Computed values

PbRhTiLi (F-43m, cubic) (fixed LiZrRhPb cell) was studied in BLYP, where its minimum optical phonon frequency ω_min at the Γ point (imaginary modes negative) equals 115.4 cm-1 and its n_e − n_o equals 0.000.
AlGaScN3 (Imm2, orthorhombic) (uniaxially strained by -1.5% along [010]) was studied in DFT (r2SCAN), where its minimum optical phonon frequency ω_min at the Γ point (imaginary modes negative) equals 161.6 cm-1, its isotropic average of the lattice thermal conductivity tensor at 300 K equals 8.110 W m-1 K-1 and its average lattice thermal conductivity of the isotopically pure crystal at 300 K equals 8.126 W m-1 K-1.